DFT results

Crystal & Space group & System & Method & Remark & Result \\
\hline
tetragonal Al$_2$MgPt$_5$ (100) & I4/mmm, No. 139 & d$_{slab}$ = 10.0 Å & PBEsol & - & WF 4.79 eV \\
monoclinic AgRhSr$_4$ (010) & C2/c, No. 15 & d$_{slab}$ = 14.4 Å & HSE06 & - & mean density of states in a window of roughly ±0.2 eV centred on E$_F$ 0.562 states/eV per atom \\
La2AsSe & I41/amd & - & r2SCAN+SOC & - & formation energy per atom -2.11 eV atom⁻¹ \\
alpha-NbPd$_3$ & - & point defect Pt$_{\mathrm{Pd}}$ (site 1 of 2), site fraction 1/27 & HSE06 & - & energy of substitution -0.41 eV \\
YRu4P2 & P42/mnm & - & PBEsol & - & mean density of states in a window of roughly ±0.4 eV centred on E$_F$ 0.755 states/eV per atom \\
monoclinic LaNiS$_3$Sc & P2$_1$/m, No. 11 & point defect Vac$_{\mathrm{S}}^{0}$ (6-fold site), relative to the pure elements, supercell of 24 atoms & r2SCAN & - & ΔE$_f$ 4.30 eV \\
rhombohedral Al$_3$Ga$_2$ (10-11) & R-3m, No. 166 & d$_{slab}$ = 10.0 Å & PBEsol & - & mean density of states in a window of roughly ±0.2 eV centred on E$_F$ 0.421 states/eV per atom \\
orthorhombic Co$_6$FeMn$_5$ (010) & Cmmm, No. 65 & d$_{slab}$ = 6.0 Å & r2SCAN+rVV10 & - & mean density of states in a window of roughly ±0.2 eV centred on E$_F$ 0.527 states/eV per atom; degree of spin polarisation around E$_F$ -25.82 %; maximum atom-resolved spin moment 3.693 Bohr magnetons \\
tetragonal Ag$_2$CuSnTe$_4$ (100) & I-42m, No. 121 & d$_{slab}$ = 6.1 Å & HISS & doubtful: it includes the strain energy of another functional's geometry & surface energy σ 0.54 J/m2 \\
Zr4CN3 & P4/mmm & (110) surface, 4.6 Å film & MVS & - & mean density of states in a window of roughly ±0.2 eV centred on E$_F$ 0.438 states/eV per atom \\
ScAuSn & P63mc & (10-10) surface, 3.9 Å film & r2SCAN & - & average nearest-neighbor distance ⟨d$_{NN}$⟩ 2.738 Å; slab thickness between the outermost nuclei 2.858 Å; minimum nearest-neighbour distance 2.674 Å \\
monoclinic C$_3$Si$_7$ & Cm, No. 8 & point defect Bi$_{\mathrm{Si}}$ (site 4 of 7), site fraction 1/21 & PBEsol & - & energy of substitution 1.91 eV \\
monoclinic InLiO$_6$Si$_2$ (001) & C2/c, No. 15 & d$_{slab}$ = 5.1 Å & HSE12 & doubtful: it includes the strain energy of another functional's geometry & surface energy σ 1.33 J/m2 \\
monoclinic B$_5$H$_3$O$_{11}$Sr$_2$ & C2, No. 5 & point defect Vac$_{\mathrm{B}}^{0}$ (site 3 of 3), simulation box of 42 atoms & AK13 & - & total magnetic moment per cell 1 Bohr magnetons; maximum atom-resolved spin moment 0.694 Bohr magnetons \\
monoclinic Hf$_3$N$_8$TiZr$_4$ & Cm, No. 8 & point defect Vac$_{\mathrm{N}}^{0}$ (site 8 of 8), simulation box of 48 atoms & HSE06 & - & mean density of states in a window of roughly ±0.4 eV centred on E$_F$ 0.289 states/eV per atom \\
PdSe$_6$WZr & - & point defect Vac$_{\mathrm{Se}}^{0}$ (site 2 of 6) in a sheet, simulation box of 27 atoms & HSE06 & - & mean density of states in a window of roughly ±0.4 eV centred on E$_F$ 0.068 states/eV per atom \\